Computed values

titanium dioxide (space group Fm-3m, #225), same cell size and shape as HfO2 | PET-MAD-S 1.6 (machine-learned potential) | elastic modulus C11: 420.7 GPa | elastic modulus C12: -11.53 GPa | elastic modulus C44: -2.25 GPa
NaCl-type rubidium iodide, under 1 GPa pressure | r²SCAN | cell parameter a: 7.222 Å | volumetric mass density: 3.745 g/cc | mean nearest-neighbour (NN) spacing: 3.611 Å | minimum first-shell distance around Rb: 3.611 Å | distance from rubidium to the furthest atom in its first coordination sphere: 3.611 Å | relative change in volume ΔV/V_0: -7.212 % [experiment: RbI (Fm-3m) at ambient pressure: a = 7.34 Å; RbI (cubic, Fm-3m) at ambient pressure: density 3.55 g/cm³ (298 K)]
intermetallic La7Ni3 (space group P63mc, #186) | WC | D(E) averaged from about 0.4 eV below to about 0.4 eV above E_F: 1.165 states/eV per atom
anatase-type zirconia, +0.5% axial strain in the [001] direction | GGA-PBEsol | static dielectric constant: 15.5 [experiment: unstrained ZrO2 (phase not stated): static permittivity 25 (approximate value)]
Cu4In3AlO8 (space group C2/m), -1.5% biaxial strain in the (001) plane | SevenNet-l3i5 (machine-learned potential) | strain energy: 4.406 meV atom⁻¹ | mean biaxial stress (tension positive): -3.558 GPa
Al3PAs2 (space group P3m1, #156) | GFN1-xTB (tight binding) | volume: 21.5 Å3/atom
artroeite (H2PbAlO2F3), +2.4% biaxial strain parallel to (001) | HSE06@PBE | computed band gap: 5.88 eV
La2PdSiO6 (space group P4/mmm, #123) | GGA-PBE | volume: 12.3 Å3/atom
marcasite iron disulfide | GW (G0W0@PBEsol) (remark: doubtful: the step to a band edge, which was taken from another method's bands, may not hold here) | computed direct gap E_g,dir: 1.098 eV
GaAl3NSb3 (space group Cm) | GGA-PBE | volume: 24.4 Å3/atom
AuInTe2 (space group P-6m2), at 2 GPa | LDA | volume: 30.9 Å3/atom
intermetallic FePt3 (space group P4/mmm, #123) | AM05 | D(E) averaged from about 0.4 eV below to about 0.4 eV above E_F: 0.952 states/eV per atom | largest atomic spin magnetic moment: 3.216 Bohr magnetons [experiment: FePt3 (Pm-3m): ordered moment 3.3 μB (for Fe)]
SrEu3O4 (strontium europium oxide) (space group Pm-3m, #221) | GGA-PBEsol (remark: doubtful) | D(E) averaged from about 0.2 eV below to about 0.2 eV above E_F: 0.589 states/eV per atom | spin polarization near the Fermi level: 84.10 %
C15 KBi2 | WC | volume: 35.0 Å3/atom
ordered In0.4Ga0.6As (space group R3m, #160), -1% biaxial strain parallel to (0001) | PET-OMat-S (machine-learned potential) | volume: 25.8 Å3/atom
Pb2NbRuO6 (lead niobium ruthenium oxide) (space group P4/mmm, #123) | GGA-PBE | K_0: 173 GPa